Relaxed structures from a DFT study of O2 adsorbed on Ru(0001) precovered with 5.9 Cl per nm²

They can include metastable forms and reference structures, such as a clean host or a free molecule. Learned potentials proposed many of the starting structures, and made any amorphous part.

A slab (Cl6O2Ru64), relaxed in rev-vdW-DF2 with the first 32 atoms held:
72
Lattice="10.8425 0 0 -5.4212 9.3898 0 0 0 22.5" pbc="T T F"
Ru 0 1.565 6
Ru 2.711 1.565 6
Ru 5.421 1.565 6
Ru 8.132 1.565 6
Ru -1.355 3.912 6
Ru 1.355 3.912 6
Ru 4.066 3.912 6
Ru 6.777 3.912 6
Ru -2.711 6.26 6
Ru 0 6.26 6
Ru 2.711 6.26 6
Ru 5.421 6.26 6
Ru -4.066 8.607 6
Ru -1.355 8.607 6
Ru 1.355 8.607 6
Ru 4.066 8.607 6
Ru 1.355 0.783 8.138
Ru 4.066 0.783 8.138
Ru 6.777 0.783 8.138
Ru 9.487 0.783 8.138
Ru 0 3.13 8.138
Ru 2.711 3.13 8.138
Ru 5.421 3.13 8.138
Ru 8.132 3.13 8.138
Ru -1.355 5.477 8.138
Ru 1.355 5.477 8.138
Ru 4.066 5.477 8.138
Ru 6.777 5.477 8.138
Ru -2.711 7.825 8.138
Ru 0 7.825 8.138
Ru 2.711 7.825 8.138
Ru 5.421 7.825 8.138
Ru -0.005 1.568 10.283
Ru 2.704 1.584 10.291
Ru 5.432 1.565 10.271
Ru 8.132 1.554 10.267
Ru -1.342 3.904 10.272
Ru 1.36 3.907 10.283
Ru 4.064 3.893 10.275
Ru 6.779 3.911 10.271
Ru 0.007 6.247 10.272
Ru 2.706 6.247 10.256
Ru 5.437 6.25 10.257
Ru -2.714 6.253 10.262
Ru -4.066 8.601 10.263
Ru -1.353 8.588 10.266
Ru 1.353 8.603 10.258
Ru 4.073 8.604 10.257
Ru 1.361 0.731 12.324
Ru 6.762 0.734 12.327
Ru 4.056 0.76 12.295
Ru 9.476 0.775 12.32
Ru 5.404 3.124 12.318
Ru 8.142 3.089 12.304
Ru -1.391 5.503 12.329
Ru 4.09 5.499 12.299
Ru 6.813 5.474 12.332
Ru -2.726 7.833 12.309
Ru 0.031 7.833 12.325
Ru 2.727 7.816 12.303
Ru 5.398 7.804 12.307
Ru -0.008 3.091 12.416
Ru 1.348 5.484 12.353
Ru 2.741 3.133 12.478
O 1.314 3.426 13.994
O 1.299 4.864 14.217
Cl 9.316 2.165 14.297
Cl 4.107 7.065 14.257
Cl -2.889 9.315 14.289
Cl 4.319 3.092 14.417
Cl -2.734 5.491 14.381
Cl 0.665 9.001 14.373

A slab (Cl6O2Ru64), relaxed in rev-vdW-DF2 with the first 32 atoms held:
72
Lattice="10.8425 0 0 -5.4212 9.3898 0 0 0 22.5" pbc="T T F"
Ru 0 1.565 6
Ru 2.711 1.565 6
Ru 5.421 1.565 6
Ru 8.132 1.565 6
Ru -1.355 3.912 6
Ru 1.355 3.912 6
Ru 4.066 3.912 6
Ru 6.777 3.912 6
Ru -2.711 6.26 6
Ru 0 6.26 6
Ru 2.711 6.26 6
Ru 5.421 6.26 6
Ru -4.066 8.607 6
Ru -1.355 8.607 6
Ru 1.355 8.607 6
Ru 4.066 8.607 6
Ru 1.355 0.783 8.138
Ru 4.066 0.783 8.138
Ru 6.777 0.783 8.138
Ru 9.487 0.783 8.138
Ru 0 3.13 8.138
Ru 2.711 3.13 8.138
Ru 5.421 3.13 8.138
Ru 8.132 3.13 8.138
Ru -1.355 5.477 8.138
Ru 1.355 5.477 8.138
Ru 4.066 5.477 8.138
Ru 6.777 5.477 8.138
Ru -2.711 7.825 8.138
Ru 0 7.825 8.138
Ru 2.711 7.825 8.138
Ru 5.421 7.825 8.138
Ru -0.005 1.568 10.282
Ru 2.704 1.584 10.291
Ru 5.432 1.565 10.271
Ru 8.132 1.555 10.267
Ru -1.342 3.904 10.272
Ru 1.36 3.907 10.283
Ru 4.064 3.893 10.275
Ru 6.779 3.911 10.271
Ru 0.007 6.247 10.272
Ru 2.706 6.247 10.256
Ru 5.437 6.249 10.257
Ru -2.714 6.253 10.261
Ru -4.066 8.601 10.263
Ru -1.353 8.588 10.266
Ru 1.353 8.603 10.258
Ru 4.073 8.604 10.257
Ru 1.361 0.731 12.325
Ru 6.761 0.734 12.327
Ru 4.056 0.759 12.295
Ru 9.477 0.774 12.32
Ru 5.404 3.123 12.317
Ru 8.143 3.09 12.304
Ru -1.391 5.503 12.328
Ru 4.09 5.5 12.299
Ru 6.813 5.474 12.332
Ru -2.726 7.833 12.309
Ru 0.031 7.834 12.326
Ru 2.727 7.816 12.303
Ru 5.398 7.804 12.307
Ru -0.008 3.091 12.416
Ru 1.348 5.484 12.353
Ru 2.741 3.133 12.479
O 1.314 3.426 13.993
O 1.296 4.866 14.216
Cl 9.318 2.165 14.296
Cl 4.106 7.063 14.257
Cl -2.893 9.312 14.291
Cl 4.32 3.089 14.417
Cl -2.734 5.488 14.381
Cl 0.662 9.002 14.372

A slab (Cl6O2Ru64), relaxed in rev-vdW-DF2 with the first 32 atoms held:
72
Lattice="10.8425 0 0 -5.4212 9.3898 0 0 0 22.5" pbc="T T F"
Ru 0 1.565 6
Ru 2.711 1.565 6
Ru 5.421 1.565 6
Ru 8.132 1.565 6
Ru -1.355 3.912 6
Ru 1.355 3.912 6
Ru 4.066 3.912 6
Ru 6.777 3.912 6
Ru -2.711 6.26 6
Ru 0 6.26 6
Ru 2.711 6.26 6
Ru 5.421 6.26 6
Ru -4.066 8.607 6
Ru -1.355 8.607 6
Ru 1.355 8.607 6
Ru 4.066 8.607 6
Ru 1.355 0.783 8.138
Ru 4.066 0.783 8.138
Ru 6.777 0.783 8.138
Ru 9.487 0.783 8.138
Ru 0 3.13 8.138
Ru 2.711 3.13 8.138
Ru 5.421 3.13 8.138
Ru 8.132 3.13 8.138
Ru -1.355 5.477 8.138
Ru 1.355 5.477 8.138
Ru 4.066 5.477 8.138
Ru 6.777 5.477 8.138
Ru -2.711 7.825 8.138
Ru 0 7.825 8.138
Ru 2.711 7.825 8.138
Ru 5.421 7.825 8.138
Ru 5.432 1.548 10.278
Ru -0.002 1.577 10.263
Ru 2.717 1.562 10.263
Ru 8.133 1.57 10.276
Ru -1.335 3.898 10.275
Ru 1.354 3.913 10.266
Ru 4.059 3.915 10.269
Ru 6.794 3.918 10.268
Ru -2.721 6.259 10.263
Ru 0.015 6.256 10.271
Ru 2.71 6.258 10.276
Ru 5.423 6.252 10.259
Ru -4.057 8.609 10.261
Ru -1.35 8.601 10.278
Ru 1.361 8.602 10.284
Ru 4.065 8.6 10.266
Ru 1.338 0.778 12.31
Ru 4.035 0.801 12.333
Ru 9.516 0.785 12.316
Ru 2.734 3.087 12.313
Ru 5.454 3.123 12.293
Ru 8.131 3.131 12.326
Ru -1.405 5.505 12.305
Ru 4.093 5.49 12.322
Ru 6.732 5.499 12.329
Ru -2.695 7.805 12.318
Ru 2.707 7.819 12.328
Ru 5.42 7.839 12.309
Ru 6.796 0.779 12.365
Ru 0.016 3.175 12.4
Ru 1.344 5.426 12.383
Ru 0.011 7.826 12.351
Cl -0.028 0.071 14.267
Cl 6.902 2.498 14.299
O 0.334 3.707 14.267
O 1.108 4.879 14.26
Cl -1.712 6.872 14.323
Cl 1.527 8.376 14.335
Cl 3.401 1.956 14.374
Cl 5.382 5.685 14.372

A slab (Cl6O2Ru64), relaxed in rev-vdW-DF2 with the first 32 atoms held:
72
Lattice="10.8425 0 0 -5.4212 9.3898 0 0 0 22.5" pbc="T T F"
Ru 0 1.565 6
Ru 2.711 1.565 6
Ru 5.421 1.565 6
Ru 8.132 1.565 6
Ru -1.355 3.912 6
Ru 1.355 3.912 6
Ru 4.066 3.912 6
Ru 6.777 3.912 6
Ru -2.711 6.26 6
Ru 0 6.26 6
Ru 2.711 6.26 6
Ru 5.421 6.26 6
Ru -4.066 8.607 6
Ru -1.355 8.607 6
Ru 1.355 8.607 6
Ru 4.066 8.607 6
Ru 1.355 0.783 8.138
Ru 4.066 0.783 8.138
Ru 6.777 0.783 8.138
Ru 9.487 0.783 8.138
Ru 0 3.13 8.138
Ru 2.711 3.13 8.138
Ru 5.421 3.13 8.138
Ru 8.132 3.13 8.138
Ru -1.355 5.477 8.138
Ru 1.355 5.477 8.138
Ru 4.066 5.477 8.138
Ru 6.777 5.477 8.138
Ru -2.711 7.825 8.138
Ru 0 7.825 8.138
Ru 2.711 7.825 8.138
Ru 5.421 7.825 8.138
Ru 2.713 1.545 10.266
Ru 0 1.558 10.263
Ru 5.419 1.56 10.258
Ru 8.139 1.561 10.257
Ru -1.361 3.915 10.283
Ru 1.348 3.932 10.291
Ru 4.077 3.912 10.271
Ru 6.776 3.902 10.266
Ru 2.709 6.24 10.274
Ru -2.697 6.251 10.272
Ru 0.004 6.254 10.282
Ru 5.423 6.259 10.271
Ru -4.069 8.6 10.262
Ru -1.348 8.595 10.271
Ru 1.351 8.594 10.256
Ru 4.082 8.597 10.257
Ru 1.341 0.79 12.309
Ru 4.097 0.79 12.325
Ru 6.793 0.774 12.303
Ru 9.464 0.761 12.307
Ru 0.006 3.078 12.324
Ru 2.7 3.107 12.294
Ru 5.406 3.081 12.327
Ru 8.121 3.122 12.32
Ru 6.786 5.436 12.304
Ru 4.048 5.471 12.318
Ru 2.736 7.847 12.3
Ru 5.457 7.821 12.331
Ru -2.746 7.85 12.329
Ru -1.363 5.438 12.416
Ru -0.007 7.831 12.353
Ru 1.386 5.48 12.478
O -0.041 5.773 13.994
O -0.056 7.21 14.217
Cl 8.173 0.023 14.258
Cl 1.181 2.274 14.288
Cl 7.96 4.512 14.296
Cl 4.736 1.955 14.373
Cl 2.965 5.442 14.418
Cl -4.089 7.838 14.381

A slab (Cl6O2Ru64), relaxed in rev-vdW-DF2 with the first 32 atoms held:
72
Lattice="10.8425 0 0 -5.4212 9.3898 0 0 0 22.5" pbc="T T F"
Ru 0 1.565 6
Ru 2.711 1.565 6
Ru 5.421 1.565 6
Ru 8.132 1.565 6
Ru -1.355 3.912 6
Ru 1.355 3.912 6
Ru 4.066 3.912 6
Ru 6.777 3.912 6
Ru -2.711 6.26 6
Ru 0 6.26 6
Ru 2.711 6.26 6
Ru 5.421 6.26 6
Ru -4.066 8.607 6
Ru -1.355 8.607 6
Ru 1.355 8.607 6
Ru 4.066 8.607 6
Ru 1.355 0.783 8.138
Ru 4.066 0.783 8.138
Ru 6.777 0.783 8.138
Ru 9.487 0.783 8.138
Ru 0 3.13 8.138
Ru 2.711 3.13 8.138
Ru 5.421 3.13 8.138
Ru 8.132 3.13 8.138
Ru -1.355 5.477 8.138
Ru 1.355 5.477 8.138
Ru 4.066 5.477 8.138
Ru 6.777 5.477 8.138
Ru -2.711 7.825 8.138
Ru 0 7.825 8.138
Ru 2.711 7.825 8.138
Ru 5.421 7.825 8.138
Ru 2.706 1.544 10.277
Ru 0.016 1.564 10.263
Ru 5.419 1.566 10.262
Ru 8.131 1.563 10.256
Ru -1.339 3.907 10.269
Ru 1.334 3.916 10.268
Ru 4.086 3.927 10.273
Ru 6.78 3.913 10.275
Ru 2.707 6.248 10.278
Ru -2.712 6.253 10.279
Ru 0.003 6.264 10.275
Ru 5.424 6.26 10.278
Ru -4.062 8.613 10.279
Ru -1.356 8.609 10.273
Ru 1.351 8.597 10.265
Ru 4.078 8.6 10.257
Ru 4.092 0.812 12.334
Ru 6.787 0.771 12.311
Ru 9.463 0.751 12.286
Ru 5.42 3.094 12.325
Ru 8.14 3.14 12.307
Ru 2.715 3.168 12.286
Ru -1.353 5.438 12.322
Ru 1.357 5.465 12.337
Ru -2.667 7.85 12.335
Ru -0.031 7.821 12.337
Ru 2.701 7.847 12.309
Ru 5.428 7.822 12.319
Ru 1.345 0.814 12.399
Ru 0.014 3.071 12.393
Ru 4.062 5.494 12.354
Ru 6.768 5.473 12.363
O 0.938 1.284 14.267
O 0.195 2.478 14.26
Cl -2.497 4.428 14.316
Cl 2.517 4.675 14.29
Cl 5.552 6.545 14.341
Cl 2.74 9.355 14.259
Cl 4.816 1.974 14.38
Cl -1.331 7.737 14.384

A slab (Cl6O2Ru64), relaxed in rev-vdW-DF2 with the first 32 atoms held:
72
Lattice="10.8425 0 0 -5.4212 9.3898 0 0 0 22.5" pbc="T T F"
Ru 0 1.565 6
Ru 2.711 1.565 6
Ru 5.421 1.565 6
Ru 8.132 1.565 6
Ru -1.355 3.912 6
Ru 1.355 3.912 6
Ru 4.066 3.912 6
Ru 6.777 3.912 6
Ru -2.711 6.26 6
Ru 0 6.26 6
Ru 2.711 6.26 6
Ru 5.421 6.26 6
Ru -4.066 8.607 6
Ru -1.355 8.607 6
Ru 1.355 8.607 6
Ru 4.066 8.607 6
Ru 1.355 0.783 8.138
Ru 4.066 0.783 8.138
Ru 6.777 0.783 8.138
Ru 9.487 0.783 8.138
Ru 0 3.13 8.138
Ru 2.711 3.13 8.138
Ru 5.421 3.13 8.138
Ru 8.132 3.13 8.138
Ru -1.355 5.477 8.138
Ru 1.355 5.477 8.138
Ru 4.066 5.477 8.138
Ru 6.777 5.477 8.138
Ru -2.711 7.825 8.138
Ru 0 7.825 8.138
Ru 2.711 7.825 8.138
Ru 5.421 7.825 8.138
Ru 0 1.563 10.272
Ru 2.714 1.564 10.265
Ru 5.432 1.565 10.268
Ru 8.136 1.564 10.252
Ru -1.374 3.917 10.293
Ru 1.357 3.918 10.27
Ru 4.077 3.908 10.28
Ru 6.778 3.91 10.276
Ru 2.712 6.248 10.259
Ru -2.704 6.258 10.272
Ru 0.002 6.262 10.251
Ru 5.42 6.254 10.266
Ru -4.063 8.604 10.274
Ru -1.349 8.598 10.276
Ru 1.352 8.615 10.272
Ru 4.076 8.602 10.266
Ru 1.351 0.765 12.325
Ru 4.106 0.801 12.319
Ru 6.802 0.791 12.321
Ru 9.482 0.791 12.305
Ru 0.045 3.115 12.312
Ru 2.67 3.142 12.322
Ru 5.386 3.097 12.342
Ru 1.329 5.495 12.307
Ru 4.064 5.493 12.324
Ru 6.795 5.452 12.329
Ru 0.001 7.816 12.319
Ru 2.736 7.794 12.298
Ru 5.439 7.817 12.339
Ru -2.721 7.855 12.325
Ru 8.118 3.117 12.429
Ru -1.358 5.499 12.415
O 8.026 4.751 13.851
Cl 8.232 1.424 14.287
Cl 0.066 6.366 14.283
Cl 3.817 6.888 14.312
Cl -3.845 8.617 14.318
Cl 4.677 1.98 14.379
Cl 1.26 2.917 14.374
O 8.01 4.769 15.17
